| crystal | case | method | remark | result |
|---|---|---|---|---|
| neodymium-doped ZrO2 in the polar Pca2_1 phase, Nd on 6.25% of cation sites with compensating V_O on 1.56% of O sites | (111) film at +2% biaxial strain, one quasi-random Zr30Nd2O63 cell, single domain, axis 1 the long one and 3 along the polarization as counted from fluorite | DFT-LDA | not checked against measurements | piezoelectric constant e33 -1.73 C/m²; piezoelectric constant e31 -1.60 C/m²; piezoelectric constant e32 -1.98 C/m²; piezoelectric constant e15 -0.22 C/m²; piezoelectric constant e24 0.81 C/m² |
| holmium-doped HfO2 in the polar Pca2_1 phase, Ho on 6.25% of cation sites with compensating V_O on 1.56% of O sites | stress-free, one quasi-random Hf30Ho2O63 cell, single domain, axis 1 the long one and 3 along the polarization as counted from fluorite | r²SCAN+rVV10 | not checked against measurements | piezoelectric constant e33 -1.35 C/m²; piezoelectric constant e31 -1.35 C/m²; piezoelectric constant e32 -1.40 C/m²; piezoelectric constant e15 -0.19 C/m²; piezoelectric constant e24 0.61 C/m² |
| barium-doped Hf0.25Zr0.75O2 in the polar Pca2_1 phase, Ba on 3.12% of cation sites with compensating V_O on 1.56% of O sites | stress-free, one quasi-random Zr24Hf7BaO63 cell, single domain, axis 1 the long one and 3 along the polarization as counted from fluorite | r²SCAN | not checked against measurements | piezoelectric constant e33 -1.40 C/m²; piezoelectric constant e31 -1.91 C/m²; piezoelectric constant e32 -1.93 C/m²; piezoelectric constant e15 -0.33 C/m²; piezoelectric constant e24 0.61 C/m² |
| polar orthorhombic (Pca21) Hf0.5Zr0.5O2 with Sr on 3.12% of the cation sites and Ta on 6.25% of the cation sites | stress-free, one quasi-random Zr15Hf14Ta2SrO64 cell, single domain, axis 1 the long one and 3 along the polarization as counted from fluorite | HSE | not checked against measurements | piezoelectric constant e33 -1.35 C/m²; piezoelectric constant e31 -2.14 C/m²; piezoelectric constant e32 -1.61 C/m²; piezoelectric constant e15 -0.30 C/m²; piezoelectric constant e24 0.66 C/m² |
| wurtzite ZnO with Cd on 8.33% of the cation sites | (0001) film at 0% biaxial strain, one quasi-random Zn44Cd4O48 cell, single domain | GGA-PBEsol | not checked against measurements; the gap is narrow, which makes responses unsure | piezoelectric constant e33 1.28 C/m²; piezoelectric constant e31 -0.65 C/m²; piezoelectric constant e15 -0.50 C/m²; piezoelectric constant e31,f of a clamped film -1.33 C/m² |
| holmium-doped ZrO2 in the polar Pca2_1 phase, Ho on 6.25% of cation sites with compensating V_O on 1.56% of O sites | stress-free, one quasi-random Zr30Ho2O63 cell, single domain, axis 1 the long one and 3 along the polarization as counted from fluorite | r²SCAN | not checked against measurements | piezoelectric constant e33 -1.31 C/m²; piezoelectric constant e31 -1.51 C/m²; piezoelectric constant e32 -1.76 C/m²; piezoelectric constant e15 -0.23 C/m²; piezoelectric constant e24 0.71 C/m² |